| compound | case | functional | remark | result |
|---|---|---|---|---|
| C(100)-(2×1):H diamond with one H per dimer C | etch step (*C)2(*CH)CH + HCl(g) → (*C)2(*CH)CCl + H2(g) (HCl replacing H), 1.01 nm² cell | HSE06-D3(BJ)//r²SCAN+rVV10 | its k-points omit Γ, so the gap may be too wide | slab LUMO energy vs. vacuum after reaction, with any gas-phase product removed -0.92 eV |
| α-cristobalite SiO<sub>2</sub>(101) with a single-silanol surface concentration of 4.9 × 10¹⁴ cm⁻² | reaction O-SiH2Me* + H2O → O-SiHMe(OH)* + H2 (co-reactant's ligand exchange; following O-H* + SiH3Me → O-SiH2Me* + H2; the grafted Si is bonded to one O of the surface), 1.63 nm² cell | HSE06-D3(BJ)//r²SCAN+rVV10 | - | E<sub>LUMO</sub> of the reacted slab vs. vacuum (any gas-phase product removed) -1.24 eV |
| β-phase Si<sub>3</sub>N<sub>4</sub>(0001) at coverages of 6.0 NH<sub>2</sub> nm⁻² and 6.0 NH nm⁻² | reaction N-H* + N-InMe2* → (N)2InMe* + CH4 (later ligand exchange; following N-H* + InMe3 → N-InMe2* + CH4; the grafted In is bonded to one N and two NH2 of the surface), 1.50 nm² cell | HSE06-D3(BJ)//r²SCAN+rVV10 | - | E<sub>LUMO</sub> of the reacted slab vs. vacuum (any gas-phase product removed) -0.87 eV |
| (2×1) dimer reconstruction of silicon (100) bearing one chemisorbed hydrogen atom on each dimer atom | reaction Si-H* + Y(MeCp)3 → Si-Y(MeCp)2* + MeCpH (ligand exchange on a hydrogen-ended surface), 1.18 nm² cell | r²SCAN+rVV10 | its k-points omit Γ, so the gap may be too wide | E<sub>LUMO</sub> of the reacted slab vs. vacuum (any gas-phase product removed) -2.63 eV |